monoclinic HfO₂ (P2₁/c, No. 14), sulfur-copper pair (S_O–Cuᵢ), charge +2, spin 1/2, on the O site with 3 Hf at a mean 2.08 Å, about C1 symmetry, nucleus: Cu with 3 O at 1.91 to 1.95 Å, 1 S at 2.25 Å and 2 Hf at 2.60 to 2.61 Å, part of the defect and with the most spin by HSE06 hybrid DFT (remark: transition-metal guests' couplings missed their lab check; the orbital term is left out, and may be large) => dipolar ⁶³Cu hyperfine coupling A_dip (A∥ = A_iso + 2A_dip) -230 MHz
hexagonal La₂O₃, substitutional copper on the lanthanum site (Cu_La), charge -1, spin 1/2, about Cs symmetry, nucleus: Cu with 4 O at 1.93 to 2.12 Å and 2 La at 3.20 Å, part of the defect and with the most spin by r2SCAN on HSE06 geometries (remark: transition-metal guests' couplings missed their lab check; the orbital term is left out, and may be large) => dipolar ⁶³Cu hyperfine coupling A_dip (A∥ = A_iso + 2A_dip) -227 MHz